Simulation summary

Within one-shot HSE06 on r2SCAN+rVV10 orbitals and geometries, a free-standing (110)-oriented film of polar orthorhombic HfO<sub>2</sub> (Pmn21, 5 cation layers thick) (indexing cell: 3.4 × 5.1 × 3.8 Å, adsorbates: none) (remark: not checked against measurements; the k-mesh can miss a band edge) is found to have an ionisation energy (mean of both faces) of 7.61 eV, an electron affinity (mean of both faces) of 2.34 eV and a calculated band gap (counting any surface states) of 5.27 eV. Within r2SCAN+rVV10, a free-standing (110) film of 12 cation layers cut from polar orthorhombic (Pca21) ZrO2 (polar axis c, bare) (remark: not checked against measurements; the k-mesh can miss a band edge) is found to have an ionisation energy (mean of both faces) of 5.82 eV, an electron affinity (mean of both faces) of 1.84 eV and a calculated band gap (counting any surface states) of 3.98 eV.